r2SCAN+SOC predicts that V2MnAl [Immm] has an orbital moments (spins along b, Mn) of 0.011 μB and an orbital moments (spins along a, Mn) of 0.010 μB.
r2SCAN predicts that the Mössbauer hyperfine parameters of 237Np in NpULi2N4 [No. 119] has an isomer shift against NpAl2 (Np) of -15 mm/s.
r2SCAN+SOC predicts that Y2FeAuC [P4/mmm] has a magnetic anisotropy constant of -0.44 MJ/m³ and a magnetic anisotropy energy of -0.26 meV per magnetic atom.
r2SCAN+rVV10 predicts that cubic PtAl(111) grown on trigonal CaMg2Sb2(0001) (remark: this method failed a lab check: work of separation) has a work of separation of 1.92 J/m².
HSE06 predicts that the Fe_Zr defect in melt-quenched amorphous Zr0.3333O0.6667 (remark: this method failed its lab check; a learned potential made the glass; the carrier often lies away from the defect) has a standard deviation over sites of the transition level above valence band (-2/-3) of 0.21 eV.
r2SCAN gives the 197Au Mössbauer spectrum of LaAu2Ge2 [I4/mmm] a quadrupole splitting (Au) of -1.04 mm/s, a field gradient Vzz (Au) of -9.78 ×10²¹ V/m² and a field gradient's asymmetry (Au) of 0.00.
r2SCAN predicts that PtRhBaGe2 [No. 119] has a field gradient Vzz (Rh) of -0.41 ×10²¹ V/m².
r2SCAN+SOC predicts that C28H20Fe2N4O20Sr [No. 2] has a magnetic anisotropy constant of 0.021 MJ/m³ and a magnetic anisotropy energy of 0.051 meV per magnetic atom.
r2SCAN+SOC gives SrSn4Te5 [Immm] (remark: The undoped crystal's own electrons and holes change the coefficient by 10 μV/K or more up to 10¹⁸ per cm³ at 600 K and up to 10¹⁹ at 900 K, and the second set's often at heavier doping and lower temperature too. Those values hang on the gap, and on giving electrons and holes the same relaxation time. r2SCAN usually makes a gap too narrow. HSE06 gives these bands a gap of 0.48 eV) a undoped Seebeck coefficient (600 K) of 36 μV/K and a undoped Seebeck coefficient (900 K) of -1 μV/K.
r2SCAN+rVV10 gives monoclinic NiPS3(001) grown on trigonal GeO2(10-10) a work of separation of 0.25 J/m², a shortest distance across of 3.21 Å and an interface dipole of 0.00 eV.
r2SCAN with HSE06 band edges predicts that V on Y's site in SrY2Si3O10 [P-1] (site 2i at 0.34 0.24 0.69) has a zero phonon line (electron capture at charge +1) of 4.25 eV, a relaxation energy (electron capture at charge +1) of 1.15 eV, a mean phonon energy (electron capture at charge +1) of 90 meV, a lower bound on the Huang Rhys factor (electron capture at charge +1) of 12.9, a classical barrier to nonradiative capture (electron capture at charge +1) of 2.08 eV and an emission peak if radiative (electron capture at charge +1) of 3.10 eV.
r2SCAN with HSE06 band edges gives the F_O defect in NbGaO4 [No. 12] (4i site at (0.14, 0, 0.02), under the growth conditions most favorable for the defect) (remark: further charges may be stable) a formation energy with Fermi level at valence band top (charge 0) of 0.94 eV.